LaZrNbN3 (space group P21/m)
functional: DFT-r2SCAN
zz component of the La electric-field-gradient tensor in its principal axis system: -9.10 ×10²¹ V/m²
asymmetry parameter of the electric field gradient at La: 0.39
size of the La NMR quadrupolar coupling C_Q: 45.3 MHz
highest nuclear quadrupole resonance frequency of lanthanum: 9.57 MHz
zz component of the Zr electric-field-gradient tensor in its principal axis system: -4.61 ×10²¹ V/m²
asymmetry parameter of the electric field gradient at Zr: 0.46

ZnCu3Sr2Sb4 (space group P-4m2, No. 115)
functional: DFT-r2SCAN
density of states at the Fermi level: 0.15 per eV per atom

Pr2O2CN2 (space group P-3m1, No. 164)
functional: DFT-r2SCAN
mean Pr Bader volume: 18.1 Å3
mean C Bader volume: 8.3 Å3
mean O Bader volume: 15.0 Å3
mean N Bader volume: 19.4 Å3

Mo3Ti3Sb2 (space group R32, No. 155)
functional: DFT-r2SCAN
mean Ti Bader volume: 10.6 Å3
mean Mo Bader volume: 18.6 Å3
mean Sb Bader volume: 22.8 Å3